According to r2SCANh, ZnSiAsP (I212121) has a calculated least direct gap of 1.95 eV, a calculated band gap with spin-orbit coupling of 1.85 eV, a density of 4.12 g/cm³ and an energy above competing phases of 8 meV/atom.
According to r2SCAN+rVV10, Sc5Tl4 (P6_3/mcm, no. 193) has a volume of 23.0 Å³/atom.
At the r2SCAN level, the point defect v_N^0 in Sc5Ge3N (P6_3/mcm, no. 193) (in the nitrogen-rich limit) shows a defect formation energy of 3.05 eV.
At the r2SCAN level, BaNiZn2 (Cmcm, no. 63) shows a mean energy of a set of vacancies of 1.09 eV.
At the r2SCAN level, TiNb3C4 (Cmmm) shows an energy of formation of -0.74 eV/atom.
As measured, NbN (phase not stated) has a cohesive energy of 7.51 eV per atom. As measured, NbN (δ, cubic, Fm-3m) has a density of 8.3 g/cm³. According to r2SCAN, epsilon-niobium mononitride has a density of 8.21 g/cm³, a cohesive energy of 6.70 eV/atom and a states at Fermi level of 0.597 per eV per atom.
At the HSE06 level, Cs2Mg3SnP4 (Ibam, no. 72) shows a calculated least direct gap of 2.20 eV and a calculated band gap with spin-orbit coupling of 2.20 eV.
According to r2SCAN, Lu16Bi15AuO48 (R3, no. 146) (remark: the magnetic order is undecided) has a largest atomic moment of 0.74 μB, a magnetisation of 0.02 T and a lead of parallel spins over the best other order of 0.0 meV per magnetic atom.
At the r2SCANh level, Ba2TeO5 (P-1, no. 2) (non-spin-polarized) shows a calculated band gap of 4.30 eV.
According to r2SCAN+U, Mn2VO5 (C2/c) has a calculated band gap of 0.85 eV.
At the r2SCAN level, Sc2PdIn (P4/mmm, no. 123) shows a density of 6.39 g/cm³, an energy above competing phases of 25 meV/atom, a cohesive energy of 4.36 eV/atom and a states at Fermi level of 0.60 per eV per atom.
According to PBEsol, a (10-11) slab of Ti5Al2C3 (R-3m, no. 166) has a surface energy of 2.43 J/m2.
According to r2SCAN, PmAlSi (I4_1md, no. 109) has a volume of 21.4 Å³/atom.
At the the study of a defect (r2SCAN, against HSE06's band edges) level, Pd on B's site in zinc-blende BP (F-43m) shows a defect's formation energy in mid-gap, under the growth that favours it of 3.74 eV.
At the r2SCAN level, Mn4RhS8 (C2/m) shows a bulk modulus of 59 GPa.
According to r2SCANh, Mg24Al15SbN32 (P1, no. 1) has a volume of 10.9 Å³/atom.